DFT results

Compound; Symmetry; Functional; Result
O8 Pb1 Re2; P31m; r2SCAN; "highest phonon frequency ω_max 1022 1/cm; highest LO phonon frequency at Γ 1015 1/cm; first moment of the normalized phonon density of states 369 1/cm; ΘD from the first moment of the phonon DOS 708 K; width of the widest forbidden frequency range between phonon bands 491 1/cm; zero-point vibrational energy (ZPVE) 68.6 meV/atom"
B2 C1 Y1; Pbam; r2SCAN; calculated energy gap 0.00 eV